- Al₃Cu₂Ir₂Ni (No. 35), neutral copper monovacancy, 32-atom cell: r2SCAN+rVV10+SOC DOS within ~0.4 eV of EF 0.486 states/eV per atom
- TiPt4Se5Te5 (P3m1), S substituting for Te (site 2 of 5), 1 in 15: MS0 DOS within ~0.4 eV of EF 0.352 states/eV per atom, spin polarisation of the electronic states near the Fermi level 8.45 %, total magnetic moment per cell 0.306 μB, highest spin moment of any atom 0.132 μB
- Mg4IrCu (I422), Cd substituting for Mg, 1 in 32: HSE06 DOS within ~0.4 eV of EF 0.202 states/eV per atom
- Ca2Ir5B4 (Fmmm): rev-vdW-DF2 DOS within ~0.4 eV of EF 0.343 states/eV per atom
- Ru2CoNi3Al6 (P3m1), neutral Ni vacancy (site 1 of 3), 36-atom cell: SOGGA DOS within ~0.4 eV of EF 0.461 states/eV per atom
- HfMoSi₈W₂ (No. 69), arsenic on the silicon site (next to 1 Mo, 5 Si and 4 W), 1 in 16: r2SCAN+SOC DOS within ~0.4 eV of EF 0.257 states/eV per atom
- CaMg2Zn9 (C2/m), neutral Mg vacancy, 36-atom cell: PBEsol DOS within ~0.4 eV of EF 0.285 states/eV per atom
- Mo₂V₃ (No. 166): PBEsol DOS within ~0.4 eV of EF 0.948 states/eV per atom